[r2SCAN meta-GGA] tetragonal InSn5Y8 [I-4, #82]: lattice constant a = 9.303 Å, cell parameter along the c axis = 9.312 Å
[r2SCAN+D3(BJ)] hexagonal Ga2SeTe [P63mc, #186], two-dimensional (2D) nanosheet, 1-layer-thick film: cleavage energy = 0.26 J m-2
[r2SCAN meta-GGA] orthorhombic Au5Cu6Zn [Immm, #71]: atomic volume = 14.3 Å³/atom
[HSE06 hybrid DFT] orthorhombic B2Co5Ga [Immm, #71] (remark: doubtful: it relaxed to a cell whose proportions differ from the given one's by over 8%): near-Fermi-level density of states (DOS, window half-width ≈ 0.4 eV) = 0.179 states/eV per atom, spin polarisation of the electronic states near the Fermi level = 3.75 %, maximum local spin moment = 2.169 μB
[DFT-LDA] monoclinic Co2Mn3(1 1 0) slab [C2/m, #12], 8.8 Å thick (remark: doubtful): workfunction = 4.21 eV
[rSCAN] Sn3Ge6Si [Cm], Pb substituting for Sn (site 1 of 3), 1 in 9: near-Fermi-level density of states (DOS, window half-width ≈ 0.4 eV) = 0.038 states/eV per atom
[DFT (PBEsol)] tetragonal CaCo2NSi2 [I4/mmm, #139]: bulk modulus B_0 = 156 GPa
[DFT (PBEsol)] monoclinic AsGa6In2P7 [Cm, #8]: lattice constant a = 13.67 Å, b-axis lattice constant = 7.879 Å, cell parameter along the c axis = 7.887 Å
[r2SCAN meta-GGA] tetragonal Ca2GaIr2Si [P4mm, #99]: lattice constant a = 4.199 Å, cell parameter along the c axis = 6.931 Å
[DFT (PBEsol)] cubic InTi3(1 1 0) slab [Fm-3m, #225], 4.6 Å thick (remark: doubtful: the cells may differ in a second way, such as a distortion that only some of them made, so their differences needn't come from the stated change): workfunction = 4.02 eV
[HSE06 hybrid DFT] monoclinic LaPtSi2 [C2/c, #15], Ge-on-Si substitution (3-fold site), site fraction 1/16: near-Fermi-level density of states (DOS, window half-width ≈ 0.4 eV) = 0.299 states/eV per atom
[r2SCAN meta-GGA] LaCuO3 [R-3c], Sc substituting for La, 1 in 8: energy of substitution = 1.56 eV
[r2SCAN meta-GGA] trigonal CsLi2Mo2O8Rb [P3, #143]: atomic volume = 18.6 Å³/atom
[WC] C40 Si2Ti(0001) slab [P6222, #180], 4.4 Å thick (remark: doubtful: it includes the strain energy of another functional's geometry): specific surface energy = 2.01 J m-2
[TM] hexagonal CsGdS2 [P63/mmc, #194], Bi-on-S substitution, site fraction 1/16 (remark: doubtful: the cell isn't fully relaxed): total spin moment per cell = 55.22 μB, maximum local spin moment = 6.756 μB
[DFT (PBEsol)] tetragonal Co2Cr2NbV3 [I4mm, #107]: near-Fermi-level density of states (DOS, window half-width ≈ 0.4 eV) = 1.015 states/eV per atom, spin polarisation of the electronic states near the Fermi level = 14.47 %, VRH shear modulus G = 67.31 GPa, polycrystalline Young's modulus (Hill) = 183.5 GPa, frequency of the highest optical mode at Γ in the computed cell = 323.5 1/cm, maximum local spin moment = 0.745 μB